amorphous SiO2 with 4.1 OH per nm², band of the bend of OH bonded to Si (mixed with the Si-O stretch of OH bonded to Si; motion of the slab's own bonds; the 4th highest in wavenumber of 4 such; one mode per cell) at the reacting site before the step O-H* + SiMe2(NMe2)2 → O-SiMe(NMe2)2* + CH4, 1.5 nm² cell
functional: DFT (PBEsol)
remark: such values missed their lab check in r2SCAN+rVV10; one small patch, and a learned potential made the glass; less sure, as it couples to atoms that were held
harmonic wavenumber: 814 cm-1